LaNiSiN (P4/nmm), O substituting for N, 1 in 8 / SCAN+rVV10 (remark: doubtful: it includes the strain energy of another functional's geometry) / substitution energy E_sub: -2.67 eV